[PET-MAD-S 1.6 (machine-learned potential)] LaAu3Al2 (space group P6/mmm): elastic stiffness coefficient c44 = 52.75 GPa, ν_H = 0.320, longitudinal sound velocity v_l (polycrystalline) = 3.621 km/s, S-wave velocity of the polycrystalline material = 1.862 km/s, θ_D from elastic constants = 228.8 K
[MACE-MPA-0 (machine-learned potential)] trigonal NaAgRuCl6 (space group P312): elastic stiffness coefficient c44 = 3.44 GPa, ν_H = 0.357, longitudinal sound velocity v_l (polycrystalline) = 2.512 km/s, S-wave velocity of the polycrystalline material = 1.184 km/s, θ_D from elastic constants = 133.0 K
[PBEsol] tetragonal NaCa2GaO4 (space group I-42m): elastic stiffness coefficient c44 = 30.41 GPa
[SevenNet-0 (machine-learned potential)] tetragonal In2AsBi (space group I-42d): elastic stiffness coefficient c44 = 11.65 GPa, ν_H = 0.369, longitudinal sound velocity v_l (polycrystalline) = 2.818 km/s, S-wave velocity of the polycrystalline material = 1.284 km/s, θ_D from elastic constants = 132.2 K
[MACE-MPA-0 (machine-learned potential)] Ag4Sn (space group C2/m) (remark: doubtful): elastic stiffness coefficient c44 = 27.50 GPa, ν_H = 0.379, longitudinal sound velocity v_l (polycrystalline) = 3.121 km/s, S-wave velocity of the polycrystalline material = 1.379 km/s, θ_D from elastic constants = 173.2 K
[PET-MAD-S 1.6 (machine-learned potential)] trigonal Mg2ZnSb2 (space group P3m1): elastic stiffness coefficient c44 = 14.19 GPa, ν_H = 0.312, longitudinal sound velocity v_l (polycrystalline) = 3.919 km/s, S-wave velocity of the polycrystalline material = 2.049 km/s, θ_D from elastic constants = 234.4 K
[MACE-MPA-0 (machine-learned potential)] rhombohedral ordered Mg0.2Cd0.8S0.6Se0.4 (space group R3m): elastic stiffness coefficient c44 = 12.06 GPa, ν_H = 0.364, longitudinal sound velocity v_l (polycrystalline) = 3.827 km/s, S-wave velocity of the polycrystalline material = 1.772 km/s, θ_D from elastic constants = 197.7 K
[PET-OMat-S (machine-learned potential)] rhombohedral Zr2Ti2W3N7 (space group R3m): elastic stiffness coefficient c44 = 167.0 GPa, ν_H = 0.340, longitudinal sound velocity v_l (polycrystalline) = 6.384 km/s, S-wave velocity of the polycrystalline material = 3.147 km/s, θ_D from elastic constants = 478.6 K
[PET-OMat-S (machine-learned potential)] rhombohedral Cd3HgZn3S7 (space group R3m): elastic stiffness coefficient c44 = 19.58 GPa, ν_H = 0.329, longitudinal sound velocity v_l (polycrystalline) = 4.247 km/s, S-wave velocity of the polycrystalline material = 2.145 km/s, θ_D from elastic constants = 249.4 K
[MACE-MPA-0 (machine-learned potential)] epsilon-titanium(II) oxide: elastic stiffness coefficient c44 = 73.04 GPa, ν_H = 0.340, longitudinal sound velocity v_l (polycrystalline) = 7.192 km/s, S-wave velocity of the polycrystalline material = 3.538 km/s, θ_D from elastic constants = 543.6 K; vs measured: TiO (phase not stated): Debye temperature = 410 K
[SevenNet-0 (machine-learned potential)] Ca2Cu3Zn (space group R-3m): elastic stiffness coefficient c44 = 10.91 GPa, ν_H = 0.407, longitudinal sound velocity v_l (polycrystalline) = 3.849 km/s, S-wave velocity of the polycrystalline material = 1.523 km/s, θ_D from elastic constants = 195.0 K
[Stillinger-Weber (force field)] trigonal ordered Cd0.25Zn0.75S0.625Te0.375 (space group P3m1): elastic stiffness coefficient c44 = 27.56 GPa, ν_H = 0.332, longitudinal sound velocity v_l (polycrystalline) = 5.199 km/s, S-wave velocity of the polycrystalline material = 2.607 km/s, θ_D from elastic constants = 301.1 K